DFT results

According to PBEsol, the polar Pca2₁ phase of Hf0.5Zr0.5O2 with 6.25 cat.% Ga and compensating vacancies on 1.56% of O sites (on a (001) polar-phase template at +1% epitaxial strain, in its own energetically favored orientation, one Hf15Zr15Ga2O63 quasirandom configuration) (remark: not checked against measurements) has a shortest edge of the pseudocubic cell of 4.998 Å, a middle edge of the pseudocubic cell of 5.073 Å and a longest edge of the pseudocubic cell of 5.288 Å.
According to LDA, the P21/c monoclinic phase of HfO2 with Mg dopants at 6.25% of cation sites and charge-neutralizing O vacancies at 3.12% of sites (on a (111) polar-phase template at 0% epitaxial strain, in its own energetically favored orientation, one Hf30Mg2O62 quasirandom configuration) (remark: not checked against measurements; the monoclinic phase is strongly distorted) has a shortest edge of the pseudocubic cell of 5.021 Å, a middle edge of the pseudocubic cell of 5.080 Å and a longest edge of the pseudocubic cell of 5.243 Å.
According to PBEsol, manganese-doped tetragonal Hf0.5Zr0.5O2 (space group P42/nmc) with Mn on 9.38% of its cation sites and compensating vacancies on 4.69% of its O sites (σ = 0, single SQS configuration, Zr15Hf14Mn3O61) (remark: not checked against measurements; the tetragonal cell is distorted, and is tetragonal only on average; an electronic state is unsure) has a shortest edge of the pseudocubic cell of 5.090 Å, a middle edge of the pseudocubic cell of 5.094 Å and a longest edge of the pseudocubic cell of 5.096 Å.
At the PBEsol level, antipolar orthorhombic (Pbca) ZrO2 with Sc on 6.25% of the cation sites and Nb on 6.25% of the cation sites (stress-free, one quasi-random Zr28Sc2Nb2O64 cell) (remark: not checked against measurements) shows a shortest edge of the pseudocubic cell of 5.005 Å, a middle edge of the pseudocubic cell of 5.059 Å and a longest edge of the pseudocubic cell of 5.234 Å.
At the r²SCAN level, polar orthorhombic (Pca21) HfO2 with Ce on 6.25% of the cation sites (on a (111) polar-phase template at -1% epitaxial strain, in its own energetically favored orientation, one Hf30Ce2O64 quasirandom configuration) (remark: not checked against measurements) shows a shortest edge of the pseudocubic cell of 5.044 Å, a middle edge of the pseudocubic cell of 5.078 Å and a longest edge of the pseudocubic cell of 5.240 Å.
At the LDA level, the polar Pca2₁ phase of HfO2 with 3.12 cat.% Mg and compensating vacancies on 1.56% of O sites (on a (111) polar-phase template at -2% epitaxial strain, in its own energetically favored orientation, one Hf31MgO63 quasirandom configuration) (remark: not checked against measurements) shows a shortest edge of the pseudocubic cell of 4.948 Å, a middle edge of the pseudocubic cell of 4.976 Å and a longest edge of the pseudocubic cell of 5.131 Å.
At the LDA level, lutetium-doped tetragonal ZrO2 (space group P42/nmc) with Lu on 12.5% of its cation sites and compensating vacancies on 3.12% of its O sites (σ = 0, single SQS configuration, Zr28Lu4O62) (remark: not checked against measurements) shows a shortest edge of the pseudocubic cell of 5.051 Å, a middle edge of the pseudocubic cell of 5.058 Å and a longest edge of the pseudocubic cell of 5.076 Å.
At the PBEsol level, ZrO2 in the tetragonal P42/nmc phase with 6.25% germanium substitution on the cation sublattice (σ = 0, single SQS configuration, Zr30Ge2O64) (remark: not checked against measurements) shows a shortest edge of the pseudocubic cell of 5.057 Å, a middle edge of the pseudocubic cell of 5.067 Å and a longest edge of the pseudocubic cell of 5.177 Å.
According to PBEsol, monoclinic ZrO2 of space group P21/c doped with La (6.25% of cation sites) and Ga (6.25% of cation sites), compensated by vacancies on 3.12% of O sites (σ = 0, single SQS configuration, Zr28La2Ga2O62) (remark: not checked against measurements) has a shortest edge of the pseudocubic cell of 5.148 Å, a middle edge of the pseudocubic cell of 5.206 Å and a longest edge of the pseudocubic cell of 5.313 Å.
At the PBEsol level, non-polar orthorhombic (Pbcn) HfO2 with Al on 12.5% of the cation sites and compensating vacancies on 3.12% of the O sites, with the dopants clustered on neighbouring sites (σ = 0, Hf28Al4O62 supercell) (remark: not checked against measurements) shows a shortest edge of the pseudocubic cell of 4.883 Å, a middle edge of the pseudocubic cell of 5.135 Å and a longest edge of the pseudocubic cell of 5.614 Å.
At the LDA level, antipolar o-Hf0.5Zr0.5O2 (Pbca) with Ce substituted at 6.25% of the cation sites (on a (111) polar-phase template at +2% epitaxial strain, in its own energetically favored orientation, one Hf15Zr15Ce2O64 quasirandom configuration) (remark: not checked against measurements) shows a shortest edge of the pseudocubic cell of 5.054 Å, a middle edge of the pseudocubic cell of 5.076 Å and a longest edge of the pseudocubic cell of 5.248 Å.
At the LDA level, the polar Pca2₁ phase of Hf0.5Zr0.5O2 with 6.25 cat.% Gd and compensating vacancies on 1.56% of O sites (on a (001) polar-phase template at +3% epitaxial strain, in its own energetically favored orientation, one Hf15Zr15Gd2O63 quasirandom configuration) (remark: not checked against measurements) shows a shortest edge of the pseudocubic cell of 4.914 Å, a middle edge of the pseudocubic cell of 5.166 Å and a longest edge of the pseudocubic cell of 5.369 Å.
According to r2SCAN+rVV10, barium-doped tetragonal Hf0.5Zr0.5O2 (space group P42/nmc) with Ba on 3.12% of its cation sites and compensating vacancies on 1.56% of its O sites (on a (111) polar-phase template at +3% epitaxial strain, in its own energetically favored orientation, one Zr16Hf15BaO63 quasirandom configuration) (remark: not checked against measurements; the tetragonal cell is distorted, and is tetragonal only on average) has a shortest edge of the pseudocubic cell of 5.154 Å, a middle edge of the pseudocubic cell of 5.183 Å and a longest edge of the pseudocubic cell of 5.213 Å.
At the PBEsol level, antipolar orthorhombic (Pbca) HfO2 with B on 12.5% of the cation sites and compensating vacancies on 3.12% of the O sites (stress-free, one quasi-random Hf28B4O62 cell) (remark: not checked against measurements) shows a shortest edge of the pseudocubic cell of 5.004 Å, a middle edge of the pseudocubic cell of 5.067 Å and a longest edge of the pseudocubic cell of 5.187 Å.
At the LDA level, (Al,Y):Hf0.5Zr0.5O2, tetragonal P42/nmc, 3.12% Al plus 3.12% Y cation-site substitution with compensating vacancies on 1.56% of O sites (σ = 0, single SQS configuration, Hf15Zr15AlYO63) (remark: not checked against measurements) shows a shortest edge of the pseudocubic cell of 5.019 Å, a middle edge of the pseudocubic cell of 5.025 Å and a longest edge of the pseudocubic cell of 5.096 Å.
According to PBEsol, polar orthorhombic (Pca21) Hf0.5Zr0.5O2 with Y on 6.25% of the cation sites and compensating vacancies on 1.56% of the O sites (clamped to the polar phase's (001) plane at 0% biaxial strain, in its own lowest orientation, one quasi-random Hf15Zr15Y2O63 cell) (remark: not checked against measurements) has a shortest edge of the pseudocubic cell of 5.050 Å, a middle edge of the pseudocubic cell of 5.084 Å and a longest edge of the pseudocubic cell of 5.253 Å.